Simulation summary

| Formula | Space group | Theory | Theoretical band gap [eV] |
|---|---|---|---|
| Zn2BeO3 | Cc | r²SCAN | 2.4 |